Calculated properties

Task: estimate the G0W0@ωB97X-D3(BJ)//ωB97X-D3(BJ) result for gaseous SiHFClI (name: chlorofluoroiodosilane).
Answer: binding energy of occupied level 1, counted from the highest, with levels of like energy grouped 10.6 eV, binding energy of occupied level 2, counted from the highest, with levels of like energy grouped 12.0 eV, binding energy of occupied level 3, counted from the highest, with levels of like energy grouped 12.8 eV, binding energy of occupied level 4, counted from the highest, with levels of like energy grouped 13.4 eV, binding energy of occupied level 5, counted from the highest, with levels of like energy grouped 14.1 eV and binding energy of occupied level 6, counted from the highest, with levels of like energy grouped 16.3 eV

Task: estimate the G0W0@ωB97X-D3(BJ)//ωB97X-D3(BJ) result for gaseous SiMe2Et (name: ethyldimethylsilicon) (remark: not checked against measurements).
Answer: binding energy of occupied level 1, counted from the highest, with levels of like energy grouped 7.5 eV, binding energy of occupied level 2, counted from the highest, with levels of like energy grouped 10.5 eV, binding energy of occupied level 3, counted from the highest, with levels of like energy grouped 11.0 eV, binding energy of occupied level 4, counted from the highest, with levels of like energy grouped 12.6 eV, binding energy of occupied level 5, counted from the highest, with levels of like energy grouped 13.0 eV and binding energy of occupied level 6, counted from the highest, with levels of like energy grouped 13.8 eV

Task: estimate the G0W0@ωB97X-D3(BJ)//ωB97X-D3(BJ) result for gaseous GaH2(NH3) (name: amminedihydridogallium) (remark: not checked against measurements).
Answer: binding energy of occupied level 1, counted from the highest, with levels of like energy grouped 6.6 eV, binding energy of occupied level 2, counted from the highest, with levels of like energy grouped 9.9 eV, binding energy of occupied level 3, counted from the highest, with levels of like energy grouped 10.4 eV, binding energy of occupied level 4, counted from the highest, with levels of like energy grouped 11.7 eV, binding energy of occupied level 5, counted from the highest, with levels of like energy grouped 12.1 eV and binding energy of occupied level 6, counted from the highest, with levels of like energy grouped 14.9 eV

Task: estimate the G0W0@ωB97X-D3(BJ)//ωB97X-D3(BJ) result for gaseous SnF(hmds) (name: (bis(trimethylsilyl)amido)fluorotin).
Answer: binding energy of occupied level 1, counted from the highest, with levels of like energy grouped 9.3 eV

Q: What does G0W0@ωB97X-D3(BJ)//ωB97X-D3(BJ) give for gaseous HfCp (name: (cyclopentadienyl)hafnium) (remark: not checked against measurements)?
A: The binding energy of occupied level 1, counted from the highest, with levels of like energy grouped is 6.0 eV, the binding energy of occupied level 2, counted from the highest, with levels of like energy grouped is 6.0 eV, the binding energy of occupied level 3, counted from the highest, with levels of like energy grouped is 6.5 eV, the binding energy of occupied level 4, counted from the highest, with levels of like energy grouped is 9.5 eV, the binding energy of occupied level 5, counted from the highest, with levels of like energy grouped is 13.5 eV and the binding energy of occupied level 6, counted from the highest, with levels of like energy grouped is 13.8 eV.

Task: estimate the G0W0@ωB97X-D3(BJ)//ωB97X-D3(BJ) result for gaseous SbPhCl2 (name: dichloro(phenyl)antimony).
Answer: binding energy of occupied level 1, counted from the highest, with levels of like energy grouped 9.6 eV

Q: What does G0W0@ωB97X-D3(BJ)//ωB97X-D3(BJ) give for gaseous Ir(O2CH)2 (name: bis(formato)iridium) (remark: not checked against measurements)?
A: The binding energy of occupied level 1, counted from the highest, with levels of like energy grouped is 8.6 eV, the binding energy of occupied level 2, counted from the highest, with levels of like energy grouped is 8.7 eV, the binding energy of occupied level 3, counted from the highest, with levels of like energy grouped is 9.2 eV, the binding energy of occupied level 4, counted from the highest, with levels of like energy grouped is 9.3 eV, the binding energy of occupied level 5, counted from the highest, with levels of like energy grouped is 9.6 eV and the binding energy of occupied level 6, counted from the highest, with levels of like energy grouped is 9.8 eV.

Q: What does G0W0@ωB97X-D3(BJ)//ωB97X-D3(BJ) give for gaseous SiF2(OMe) (name: difluoro(methoxo)silicon) (remark: not checked against measurements)?
A: The binding energy of occupied level 1, counted from the highest, with levels of like energy grouped is 9.7 eV, the binding energy of occupied level 2, counted from the highest, with levels of like energy grouped is 12.2 eV, the binding energy of occupied level 3, counted from the highest, with levels of like energy grouped is 12.7 eV, the binding energy of occupied level 4, counted from the highest, with levels of like energy grouped is 13.1 eV, the binding energy of occupied level 5, counted from the highest, with levels of like energy grouped is 15.6 eV and the binding energy of occupied level 6, counted from the highest, with levels of like energy grouped is 15.9 eV.

Q: What does G0W0@ωB97X-D3(BJ)//ωB97X-D3(BJ) give for gaseous MoO2(NMe2) (name: (dimethylamido)dioxomolybdenum) (remark: not checked against measurements)?
A: The binding energy of occupied level 1, counted from the highest, with levels of like energy grouped is 8.5 eV, the binding energy of occupied level 2, counted from the highest, with levels of like energy grouped is 10.0 eV, the binding energy of occupied level 3, counted from the highest, with levels of like energy grouped is 10.7 eV, the binding energy of occupied level 4, counted from the highest, with levels of like energy grouped is 11.2 eV, the binding energy of occupied level 5, counted from the highest, with levels of like energy grouped is 12.0 eV and the binding energy of occupied level 6, counted from the highest, with levels of like energy grouped is 12.9 eV.

Q: What does G0W0@ωB97X-D3(BJ)//ωB97X-D3(BJ) give for gaseous Ru(O2CH)3 (name: tris(formato)ruthenium) (remark: not checked against measurements)?
A: The binding energy of occupied level 1, counted from the highest, with levels of like energy grouped is 9.6 eV, the binding energy of occupied level 2, counted from the highest, with levels of like energy grouped is 10.0 eV, the binding energy of occupied level 3, counted from the highest, with levels of like energy grouped is 10.3 eV, the binding energy of occupied level 4, counted from the highest, with levels of like energy grouped is 11.6 eV, the binding energy of occupied level 5, counted from the highest, with levels of like energy grouped is 12.0 eV and the binding energy of occupied level 6, counted from the highest, with levels of like energy grouped is 12.1 eV.

Q: What does G0W0@ωB97X-D3(BJ)//ωB97X-D3(BJ) give for gaseous Si(OEt)2 (name: diethoxosilicon)?
A: The binding energy of occupied level 1, counted from the highest, with levels of like energy grouped is 9.2 eV, the binding energy of occupied level 2, counted from the highest, with levels of like energy grouped is 10.8 eV, the binding energy of occupied level 3, counted from the highest, with levels of like energy grouped is 11.5 eV, the binding energy of occupied level 4, counted from the highest, with levels of like energy grouped is 12.1 eV, the binding energy of occupied level 5, counted from the highest, with levels of like energy grouped is 13.4 eV and the binding energy of occupied level 6, counted from the highest, with levels of like energy grouped is 13.7 eV.

Task: estimate the G0W0@ωB97X-D3(BJ)//ωB97X-D3(BJ) result for gaseous CrCp(NH2) (name: amido(cyclopentadienyl)chromium) (remark: not checked against measurements).
Answer: binding energy of occupied level 1, counted from the highest, with levels of like energy grouped 7.1 eV, binding energy of occupied level 2, counted from the highest, with levels of like energy grouped 7.9 eV, binding energy of occupied level 3, counted from the highest, with levels of like energy grouped 8.7 eV, binding energy of occupied level 4, counted from the highest, with levels of like energy grouped 8.9 eV, binding energy of occupied level 5, counted from the highest, with levels of like energy grouped 8.9 eV and binding energy of occupied level 6, counted from the highest, with levels of like energy grouped 9.3 eV

Q: What does G0W0@ωB97X-D3(BJ)//ωB97X-D3(BJ) give for gaseous BMe2(NHMe) (name: dimethyl(methylamino)borane)?
A: The binding energy of occupied level 1, counted from the highest, with levels of like energy grouped is 9.9 eV, the binding energy of occupied level 2, counted from the highest, with levels of like energy grouped is 10.9 eV, the binding energy of occupied level 3, counted from the highest, with levels of like energy grouped is 12.3 eV, the binding energy of occupied level 4, counted from the highest, with levels of like energy grouped is 13.4 eV, the binding energy of occupied level 5, counted from the highest, with levels of like energy grouped is 13.7 eV and the binding energy of occupied level 6, counted from the highest, with levels of like energy grouped is 14.0 eV.

Task: estimate the G0W0@ωB97X-D3(BJ)//ωB97X-D3(BJ) result for gaseous ZnMeCl (name: chloro(methyl)zinc).
Answer: binding energy of occupied level 1, counted from the highest, with levels of like energy grouped 11.0 eV

Task: estimate the G0W0@ωB97X-D3(BJ)//ωB97X-D3(BJ) result for gaseous SnCl3Br (name: bromotrichlorotin).
Answer: binding energy of occupied level 1, counted from the highest, with levels of like energy grouped 11.7 eV

Task: estimate the G0W0@ωB97X-D3(BJ)//ωB97X-D3(BJ) result for gaseous ReI5 (name: rhenium pentaiodide) (remark: not checked against measurements).
Answer: binding energy of occupied level 1, counted from the highest, with levels of like energy grouped 8.6 eV, binding energy of occupied level 2, counted from the highest, with levels of like energy grouped 8.6 eV, binding energy of occupied level 3, counted from the highest, with levels of like energy grouped 9.0 eV, binding energy of occupied level 4, counted from the highest, with levels of like energy grouped 9.0 eV, binding energy of occupied level 5, counted from the highest, with levels of like energy grouped 9.2 eV and binding energy of occupied level 6, counted from the highest, with levels of like energy grouped 9.4 eV